According to HSE06 on r2SCAN geometries, a Ga atom (bonded to 4 O; 3.01 Å from the defect) at interstitial H (charge +1; as a hydroxyl; nearest metals Ga at 2.3 Å, Ga at 2.4 Å, Ga at 2.7 Å, Ga at 2.7 Å and Ga at 3.0 Å) in amorphous form of Ga₂O₃ (remark: such values missed their lab check; a learned potential made the glass) has a quadrupole interaction constant C_Q of the ⁷¹Ga nucleus of 12.6 MHz.
At the HSE06 on r2SCAN geometries level, a Ga atom (bonded to 4 O; 3.52 Å from the defect) at an O vacancy holding one H (charge -1; as H on metal; the missing O was bonded to 3 Ga; nearest metals Ga at 1.7 Å, Ga at 1.7 Å, Ga at 1.7 Å, Ga at 3.5 Å and Ga at 3.7 Å) in amorphous mixed oxide of indium, gallium and zinc in the atomic proportions 1:4:1 (remark: such values missed their lab check; a learned potential made the glass; metals trap two of the electrons, and in HSE06 such forms are almost never as stable as charge +1) shows a quadrupole interaction constant C_Q of the ⁷¹Ga nucleus of 21.4 MHz.
According to LAK on r2SCAN geometries, a Ga atom (bonded to 5 O; 2.59 Å from the defect) at two interstitial H from a split H2 (charge 0; as one H on metal and a hydroxyl; the metals nearest to either H are Zn at 1.6 Å, Ga at 2.4 Å, Zn at 2.5 Å, Ga at 2.6 Å and Zn at 2.7 Å) in InGaZnO₄ (amorphous, low density, 5.53 g/cm³) (remark: such values missed their lab check; a learned potential made the glass; the sign means little, as η is near 1) has a quadrupole interaction constant C_Q of the ⁷¹Ga nucleus of 15.8 MHz.
According to HSE06 on r2SCAN geometries, a Ga atom (bonded to 4 O; 3.09 Å from the defect) at an O vacancy with one H 2.3 Å away (charge -1; as H on metal; the missing O was bonded to 1 In and 3 Ga; the metals nearest to the vacant site are Ga at 1.6 Å, Ga at 1.7 Å, Ga at 2.3 Å, In at 2.7 Å and Ga at 3.3 Å) in amorphous In-Ga oxide (In:Ga = 1:2) (remark: such values missed their lab check; a learned potential made the glass; metals trap two of the electrons, and in HSE06 such forms are almost never as stable as charge +1) has a quadrupole interaction constant C_Q of the ⁷¹Ga nucleus of 14.9 MHz.
According to LAK on r2SCAN geometries, a Ga atom (bonded to 4 O; 3.77 Å from the defect) at an O vacancy (charge +2; the missing O was bonded to 2 Ga and 1 Zn; nearest metals Ga at 1.7 Å, Ga at 2.0 Å, Zn at 2.3 Å, Ga at 2.6 Å and Ga at 2.7 Å) in amorphous Ga-Zn oxide (Ga:Zn = 1:1) (remark: such values missed their lab check; a learned potential made the glass) has a quadrupole interaction constant C_Q of the ⁷¹Ga nucleus of -20.8 MHz.
According to LAK on r2SCAN geometries, a Ga atom (bonded to 5 O; 2.52 Å from the defect) at interstitial H (charge +1; as a hydroxyl; nearest metals In at 2.5 Å, Ga at 2.5 Å, Ga at 2.7 Å, Ga at 3.1 Å and Ga at 3.1 Å) in a-In-Ga-O (cation ratio In:Ga = 1:1) (remark: such values missed their lab check; a learned potential made the glass; includes a lasting rearrangement of the glass) has a quadrupole interaction constant C_Q of the ⁷¹Ga nucleus of -13.4 MHz.
According to LAK on r2SCAN geometries, a Ga atom (bonded to 4 O; 3.89 Å from the defect) at an O vacancy with one H 3.7 Å away (charge -1; as H on metal; the missing O was bonded to 1 In, 1 Ga and 1 Zn; the metals nearest to the vacant site are In at 2.2 Å, In at 2.6 Å, Ga at 3.3 Å, Zn at 3.6 Å and Ga at 3.8 Å) in amorphous mixed oxide of indium, gallium and zinc in the atomic proportions 2:1:1 (remark: such values missed their lab check; a learned potential made the glass; it may ionize in a larger cell; metals trap two of the electrons, and in HSE06 such forms are almost never as stable as charge +1; includes a lasting rearrangement of the glass) has a quadrupole interaction constant C_Q of the ⁷¹Ga nucleus of -19.4 MHz.
At the r2SCAN with semicore states level, a Ga atom (bonded to 4 O at 1.85 to 1.91 Å) in amorphous mixed oxide of indium, gallium and zinc in the atomic proportions 1:1:2 (quenched, defect-free, sample ID 7) (remark: such values missed their lab check; a learned potential made the glass) shows a quadrupole interaction constant C_Q of the ⁷¹Ga nucleus of 11.9 MHz.
According to r²SCAN, a Ga atom (bonded to 4 O; 3.53 Å from the defect) at an O vacancy holding one H (charge +1; as H on metal; the missing O was bonded to 3 Ga; nearest metals Ga at 1.5 Å, Ga at 1.9 Å, Ga at 3.4 Å, Ga at 3.6 Å and Ga at 3.6 Å) in a-In-Ga-O (cation ratio In:Ga = 1:5) (remark: such values missed their lab check; a learned potential made the glass; includes a lasting rearrangement of the glass) has a quadrupole interaction constant C_Q of the ⁷¹Ga nucleus of -23.2 MHz and a quadrupole asymmetry parameter η of 0.52.
According to r²SCAN, a Ga atom (bonded to 5 O; 3.51 Å from the defect) at an O vacancy holding two H (charge +2; as one H on metal and a hydroxyl; the missing O was bonded to 2 Ga and 1 Zn; nearest metals Ga at 1.7 Å, Zn at 2.0 Å, Ga at 2.5 Å, Zn at 2.9 Å and Ga at 3.1 Å) in a-Ga-Zn-O (cation ratio Ga:Zn = 2:1) (remark: such values missed their lab check; a learned potential made the glass; includes a lasting rearrangement of the glass) has a quadrupole interaction constant C_Q of the ⁷¹Ga nucleus of -13.5 MHz and a quadrupole asymmetry parameter η of 0.70.
According to HSE06 on r2SCAN geometries, a Ga atom (with a share of the trapped electrons; neighbours O at 1.85, 1.88 and 1.89 Å; nearest metal Ga at 2.47 Å; 1.59 Å from the defect) at an O vacancy (charge 0; the missing O was bonded to 1 In and 2 Ga; nearest metals Ga at 1.6 Å, Ga at 1.6 Å, In at 2.9 Å, Ga at 3.1 Å and Zn at 3.1 Å) in amorphous mixed oxide of indium, gallium and zinc in the atomic proportions 1:2:1 (remark: such values missed their lab check; a learned potential made the glass) has a quadrupole interaction constant C_Q of the ⁷¹Ga nucleus of -16.2 MHz and a quadrupole asymmetry parameter η of 0.19.
According to r²SCAN, a Ga atom (bonded to 5 O; 3.46 Å from the defect) at an O vacancy holding one H (charge +1; as H on metal; the missing O was bonded to 2 In and 2 Ga; nearest metals Ga at 1.8 Å, In at 2.2 Å, Ga at 2.3 Å, In at 2.4 Å and Ga at 3.4 Å) in a-In-Ga-O (cation ratio In:Ga = 2:1) (remark: such values missed their lab check; a learned potential made the glass; the structure isn't a minimum in HSE06) has a quadrupole interaction constant C_Q of the ⁷¹Ga nucleus of -15.5 MHz and a quadrupole asymmetry parameter η of 0.34.